First-principles data

formula & case & method & remark & result \\
\hline
shorted FeCAP made of (111)-oriented Pca21 Hf$_{0.5}$Zr$_{0.5}$O$_2$ and Ru(0001) electrodes & 6 cation planes thick, ordered alloy, hcp Ru strained to fit the film, abrupt single-domain model, polarization counted from cubic fluorite, with Ta in place of all the outermost cations and 1/2 O added for each outermost cation at its top interface, polarized toward the top interface & TASK on r2SCAN+rVV10 geometries & the same calculation in HSE06 missed its lab check; the film became distorted at an interface & Schottky barrier for electrons Φ$_{Bn}$ (P away from the contact) 2.07 eV; n-type Schottky barrier with polarisation pointing towards the interface 1.51 eV; p-type Schottky barrier with polarisation pointing away from the interface 3.23 eV; Schottky barrier for holes Φ$_{Bp}$ (P toward the contact) 3.80 eV \\
tetragonal P4mm KNbO$_3$(001) ferroelectric capacitor with Ag(001) electrodes under short-circuit boundary conditions & 17 cation planes thick, ending in NbO2, fcc Ag strained to fit the film, abrupt single-domain model, polarity named as it started & r2SCAN+rVV10 & the same calculation in HSE06 missed its lab check; the film lost most of its polarization as it relaxed; sensitive to the k-mesh; carriers spilled into the film in r2SCAN+rVV10, so barriers and fields reflect a pinned band edge, not the interface; rough, as the potential in the film isn't linear & Schottky barrier for electrons Φ$_{Bn}$ (P away from the contact) -0.47 eV; n-type Schottky barrier with polarisation pointing towards the interface -0.42 eV; p-type Schottky barrier with polarisation pointing away from the interface 2.42 eV; Schottky barrier for holes Φ$_{Bp}$ (P toward the contact) 2.37 eV \\
tetragonal P4mm PbZr$_{0.5}$Ti$_{0.5}$O$_3$(001) ferroelectric capacitor with Al(001) electrodes under short-circuit boundary conditions & 17 cation planes thick, ending in PbO, ordered alloy, fcc Al strained to fit the film, abrupt single-domain model & TASK on r2SCAN+rVV10 geometries & the same calculation in HSE06 missed its lab check; an electrode reconstructed & Schottky barrier for electrons Φ$_{Bn}$ (P away from the contact) 1.41 eV; n-type Schottky barrier with polarisation pointing towards the interface 0.54 eV; p-type Schottky barrier with polarisation pointing away from the interface 2.01 eV; Schottky barrier for holes Φ$_{Bp}$ (P toward the contact) 2.88 eV \\
a shorted capacitor of wurtzite Al0.67Sc0.33N (0001) between N-ended NbN(111) electrodes & 8 cation planes thick, ordered alloy with zigzag chains of the rarer cation, rock-salt NbN strained to fit the film, abrupt single-domain model & HSE06 band edges on the r2SCAN+rVV10 line-up & this method missed its lab check; the electrode is strained by up to 5.0%; an electrode reconstructed & Schottky barrier for electrons Φ$_{Bn}$ (P away from the contact) 1.97 eV; n-type Schottky barrier with polarisation pointing towards the interface 1.87 eV; p-type Schottky barrier with polarisation pointing away from the interface 2.28 eV; Schottky barrier for holes Φ$_{Bp}$ (P toward the contact) 2.38 eV \\
(001)-oriented polar orthorhombic HfO$_2$ (space group Pca2_1) between short-circuited vanadium-terminated VN(111) electrodes & 8-cation-layer film, NaCl-type VN coherently strained to it, single domain, atomically abrupt interfaces, cubic fluorite as the polarization reference & PBEsol on r2SCAN+rVV10 geometries & the same calculation in HSE06 missed its lab check & Schottky barrier for electrons Φ$_{Bn}$ (P away from the contact) 1.29 eV; n-type Schottky barrier with polarisation pointing towards the interface 1.61 eV; p-type Schottky barrier with polarisation pointing away from the interface 3.12 eV; Schottky barrier for holes Φ$_{Bp}$ (P toward the contact) 2.80 eV \\
a shorted capacitor of tetragonal (P4mm) BaTiO3 (001) between Rh(001) electrodes & 17 cation planes thick, ending in BaO, fcc Rh strained to fit the film, abrupt single-domain model & RPBE on r2SCAN+rVV10 geometries & the same calculation in HSE06 missed its lab check; a band edge may be pinned at the Fermi level & Schottky barrier for electrons Φ$_{Bn}$ (P away from the contact) 0.28 eV; n-type Schottky barrier with polarisation pointing towards the interface 0.62 eV; p-type Schottky barrier with polarisation pointing away from the interface 1.64 eV; Schottky barrier for holes Φ$_{Bp}$ (P toward the contact) 1.30 eV \\
w-AlN(0001) parallel-plate capacitor (CoSi$_2$(110) plates, shorted, V = 0) & 8-cation-plane slab, CoSi$_2$ of the fluorite type strained in plane to fit the ferroelectric, abrupt interfaces, no domain walls & PBEsol on r2SCAN+rVV10 geometries & the same calculation in HSE06 missed its lab check & Schottky barrier for electrons Φ$_{Bn}$ (P away from the contact) 1.36 eV; n-type Schottky barrier with polarisation pointing towards the interface 2.38 eV; p-type Schottky barrier with polarisation pointing away from the interface 2.89 eV; Schottky barrier for holes Φ$_{Bp}$ (P toward the contact) 1.87 eV \\
a shorted capacitor of tetragonal (P4mm) BaTiO3 (001) between Co-ended CoAl(001) electrodes & 17 cation planes thick, ending in BaO, CsCl-type CoAl strained to fit the film, abrupt single-domain model & RPBE on r2SCAN+rVV10 geometries & the same calculation in HSE06 missed its lab check; sensitive to spin; carriers spilled into the film in r2SCAN+rVV10, so barriers and fields reflect a pinned band edge, not the interface & Schottky barrier for electrons Φ$_{Bn}$ (P away from the contact) 0.46 eV; n-type Schottky barrier with polarisation pointing towards the interface -0.20 eV; p-type Schottky barrier with polarisation pointing away from the interface 1.43 eV; Schottky barrier for holes Φ$_{Bp}$ (P toward the contact) 2.09 eV \\
a shorted capacitor of tetragonal (P4mm) PbTiO3 (001) between TiN(001) electrodes & 17 cation planes thick, ending in PbO, rock-salt TiN strained to fit the film, abrupt single-domain model & TASK on r2SCAN+rVV10 geometries & the same calculation in HSE06 missed its lab check; the electrode is strained by up to 8.1%; carriers spilled into the film in r2SCAN+rVV10, so barriers and fields reflect a pinned band edge, not the interface & Schottky barrier for electrons Φ$_{Bn}$ (P away from the contact) -0.11 eV; n-type Schottky barrier with polarisation pointing towards the interface -0.03 eV; p-type Schottky barrier with polarisation pointing away from the interface 2.65 eV; Schottky barrier for holes Φ$_{Bp}$ (P toward the contact) 2.58 eV \\
tetragonal P4mm BaTiO$_3$(001) ferroelectric capacitor with Au(001) electrodes under short-circuit boundary conditions & 16 cation planes thick, ending in TiO2 below and BaO above, fcc Au strained to fit the film, abrupt single-domain model, polarized toward the top interface & PBEsol on r2SCAN+rVV10 geometries & the same calculation in HSE06 missed its lab check; sensitive to the k-mesh; a band edge is near the Fermi level in r2SCAN+rVV10, so carriers may spill into the film & Schottky barrier for electrons Φ$_{Bn}$ (P away from the contact) 0.11 eV; n-type Schottky barrier with polarisation pointing towards the interface 0.27 eV; p-type Schottky barrier with polarisation pointing away from the interface 1.72 eV; Schottky barrier for holes Φ$_{Bp}$ (P toward the contact) 1.56 eV \\
parallel-plate capacitor of wurtzite-type GaN(0001) with both Al(111) plates grounded & 8 cation planes thick, fcc Al strained to fit the film, single domain & LDA on r2SCAN+rVV10 geometries & the same calculation in HSE06 missed its lab check; an electrode reconstructed; an interface reacted; sensitive to the k-mesh; in GaN, electron barriers came out too high and hole barriers too low & Schottky barrier for electrons Φ$_{Bn}$ (P away from the contact) 0.47 eV; n-type Schottky barrier with polarisation pointing towards the interface 0.61 eV; p-type Schottky barrier with polarisation pointing away from the interface 1.50 eV; Schottky barrier for holes Φ$_{Bp}$ (P toward the contact) 1.37 eV \\
shorted FeCAP made of (001)-oriented Pca21 Hf$_{0.5}$Zr$_{0.5}$O$_2$ and Mo(110) electrodes & 8 cation planes thick, ordered alloy, bcc Mo strained to fit the film, single domain, polarization counted from cubic fluorite, with Si in place of all the outermost cations at its top interface, polarized away from the top interface & PBEsol with a finer k-mesh on r2SCAN+rVV10 geometries & the same calculation in HSE06 missed its lab check & Schottky barrier for electrons Φ$_{Bn}$ (P away from the contact) 1.27 eV; n-type Schottky barrier with polarisation pointing towards the interface 1.26 eV; p-type Schottky barrier with polarisation pointing away from the interface 2.81 eV; Schottky barrier for holes Φ$_{Bp}$ (P toward the contact) 2.82 eV \\
tetragonal P4mm BaTiO$_3$(001) ferroelectric capacitor with Pt(001) electrodes under short-circuit boundary conditions & 17 cation planes thick, ending in BaO, fcc Pt strained to fit the film, abrupt single-domain model & PBEsol on r2SCAN+rVV10 geometries & the same calculation in HSE06 missed its lab check & Schottky barrier for electrons Φ$_{Bn}$ (P away from the contact) 0.47 eV; n-type Schottky barrier with polarisation pointing towards the interface 0.87 eV; p-type Schottky barrier with polarisation pointing away from the interface 1.37 eV; Schottky barrier for holes Φ$_{Bp}$ (P toward the contact) 0.96 eV \\
shorted FeCAP made of (001)-oriented Pca21 Hf$_{0.5}$Zr$_{0.5}$O$_2$ and Au(111) electrodes & single-domain ordered-alloy film of 8 cation layers, abrupt interfaces, fcc-Au coherently strained to the film, cubic fluorite as the polarization reference & r2SCAN+rVV10 & the same calculation in HSE06 missed its lab check; an electrode reconstructed & Schottky barrier for electrons Φ$_{Bn}$ (P away from the contact) 2.88 eV; n-type Schottky barrier with polarisation pointing towards the interface 2.86 eV; p-type Schottky barrier with polarisation pointing away from the interface 1.79 eV; Schottky barrier for holes Φ$_{Bp}$ (P toward the contact) 1.81 eV \\
a shorted capacitor of tetragonal (P42/nmc) Hf0.5Zr0.5O2 (100) between Ti-ended TiN(111) electrodes & 8 cation planes thick, ordered alloy, clamped to the polar phase's lattice, pseudocubic indices, fourfold axis in the plane along the polar phase's long axis, rock-salt TiN strained to fit the film, abrupt single-domain model & r2SCAN+rVV10 & the same calculation in HSE06 missed its lab check & n-type Schottky barrier height Φ$_{Bn}$ (mean of the two interfaces) 0.61 eV; mean VBO of the two electrode interfaces (E$_F$ − E$_V$) 4.24 eV \\
FE ZrO$_2$(111) (Pca2_1) between (111)-oriented iridium plates with no voltage across them & single-domain slab with 6 cation planes, fcc iridium strained to fit it, atomically abrupt interfaces, polarization measured from the cubic fluorite structure & LDA on r2SCAN+rVV10 geometries & the same calculation in HSE06 missed its lab check & Schottky barrier for electrons Φ$_{Bn}$ (P away from the contact) 1.55 eV; n-type Schottky barrier with polarisation pointing towards the interface 1.73 eV; p-type Schottky barrier with polarisation pointing away from the interface 2.22 eV; Schottky barrier for holes Φ$_{Bp}$ (P toward the contact) 2.04 eV \\
(001)-oriented polar orthorhombic Hf$_{0.5}$Zr$_{0.5}$O$_2$ (space group Pca2_1) between short-circuited oxygen-terminated RuO$_2$(100) electrodes & 8 cation planes thick, ordered alloy, rutile RuO2 strained to fit the film, abrupt single-domain model, polarization counted from cubic fluorite & TASK on r2SCAN+rVV10 geometries & the same calculation in HSE06 missed its lab check; sensitive to spin; the film became distorted at an interface & Schottky barrier for electrons Φ$_{Bn}$ (P away from the contact) 4.30 eV; n-type Schottky barrier with polarisation pointing towards the interface 2.55 eV; p-type Schottky barrier with polarisation pointing away from the interface 1.01 eV; Schottky barrier for holes Φ$_{Bp}$ (P toward the contact) 2.77 eV \\
a shorted capacitor of polar (Pca21) Hf0.5Zr0.5O2 (001) between W(110) electrodes & 8 cation planes thick, ordered alloy, bcc W strained to fit the film, abrupt single-domain model, polarization counted from cubic fluorite, with 1 O added for each outermost cation at its top interface, polarized toward the top interface & RPBE on r2SCAN+rVV10 geometries & the same calculation in HSE06 missed its lab check & Schottky barrier for electrons Φ$_{Bn}$ (P away from the contact) 1.32 eV; n-type Schottky barrier with polarisation pointing towards the interface 1.26 eV; p-type Schottky barrier with polarisation pointing away from the interface 2.83 eV; Schottky barrier for holes Φ$_{Bp}$ (P toward the contact) 2.89 eV \\
a shorted capacitor of tetragonal (P4mm) BaTiO3 (001) between V(001) electrodes & 17 cation planes thick, ending in TiO2, bcc V strained to fit the film, abrupt single-domain model & spin-polarized r2SCAN+rVV10 on geometries relaxed without spin & the same calculation in HSE06 missed its lab check; the electrode is strained by up to 5.9%; carriers spilled into the film in r2SCAN+rVV10, so barriers and fields reflect a pinned band edge, not the interface & Schottky barrier for electrons Φ$_{Bn}$ (P away from the contact) 0.02 eV; n-type Schottky barrier with polarisation pointing towards the interface -0.20 eV; p-type Schottky barrier with polarisation pointing away from the interface 2.20 eV; Schottky barrier for holes Φ$_{Bp}$ (P toward the contact) 2.42 eV \\
tetragonal (P4mm) PbTiO$_3$(001) sandwiched between SrO-terminated SrRuO$_3$(001) electrodes under short-circuit conditions & film: 17 cation layers, termination: TiO$_2$, electrodes: SrRuO$_3$ (cubic perovskite) strained to the film, model: abrupt single-domain & PBEsol with a finer k-mesh on r2SCAN+rVV10 geometries & the same calculation in HSE06 missed its lab check; sensitive to spin; carriers spilled into the film in r2SCAN+rVV10, so barriers and fields reflect a pinned band edge, not the interface & Schottky barrier for electrons Φ$_{Bn}$ (P away from the contact) 1.15 eV; n-type Schottky barrier with polarisation pointing towards the interface -0.08 eV; p-type Schottky barrier with polarisation pointing away from the interface 0.44 eV; Schottky barrier for holes Φ$_{Bp}$ (P toward the contact) 1.66 eV \\
shorted FeCAP made of (001)-oriented Pca21 HfO$_2$ and Nb(110) electrodes & t = 8 cation planes, Nb (bcc) strained to film, abrupt, single-domain, P relative to Fm-3m fluorite & PBEsol with a finer k-mesh on r2SCAN+rVV10 geometries & the same calculation in HSE06 missed its lab check & Schottky barrier for electrons Φ$_{Bn}$ (P away from the contact) 1.30 eV; n-type Schottky barrier with polarisation pointing towards the interface 1.50 eV; p-type Schottky barrier with polarisation pointing away from the interface 3.11 eV; Schottky barrier for holes Φ$_{Bp}$ (P toward the contact) 2.91 eV \\
a shorted capacitor of tetragonal (P4mm) PbTiO3 (001) between Pt(001) electrodes & 17 cation planes thick, ending in PbO, fcc Pt strained to fit the film, abrupt single-domain model, with La in place of all the outermost cations at its top interface, polarized toward the top interface & LDA on r2SCAN+rVV10 geometries & the same calculation in HSE06 missed its lab check; carriers spilled into the film in r2SCAN+rVV10, so barriers and fields reflect a pinned band edge, not the interface & Schottky barrier for electrons Φ$_{Bn}$ (P away from the contact) 0.88 eV; n-type Schottky barrier with polarisation pointing towards the interface -0.41 eV; p-type Schottky barrier with polarisation pointing away from the interface 0.67 eV; Schottky barrier for holes Φ$_{Bp}$ (P toward the contact) 1.96 eV \\
wurtzite-structured Ga$_{0.67}$Sc$_{0.33}$N(0001) thin film with molybdenum-terminated MoN(0001) top and bottom electrodes shorted together & 8 cation planes thick, ordered alloy with zigzag chains of the rarer cation, NiAs-type MoN strained to fit the film, single domain & RPBE on r2SCAN+rVV10 geometries & the same calculation in HSE06 missed its lab check; an interface reacted & Schottky barrier for electrons Φ$_{Bn}$ (P away from the contact) 0.98 eV; n-type Schottky barrier with polarisation pointing towards the interface 0.99 eV; p-type Schottky barrier with polarisation pointing away from the interface 2.16 eV; Schottky barrier for holes Φ$_{Bp}$ (P toward the contact) 2.16 eV \\
tetragonal (P4mm) PbZr$_{0.5}$Ti$_{0.5}$O$_3$(001) sandwiched between RuO$_2$-terminated SrRuO$_3$(001) electrodes under short-circuit conditions & 17 cation planes thick, ending in PbO, ordered alloy, cubic perovskite SrRuO3 strained to fit the film, abrupt single-domain model & HSE06 band edges on the r2SCAN+rVV10 line-up & this method missed its lab check; sensitive to spin & Schottky barrier for electrons Φ$_{Bn}$ (P away from the contact) 2.21 eV; n-type Schottky barrier with polarisation pointing towards the interface 1.04 eV; p-type Schottky barrier with polarisation pointing away from the interface 1.34 eV; Schottky barrier for holes Φ$_{Bp}$ (P toward the contact) 2.51 eV \\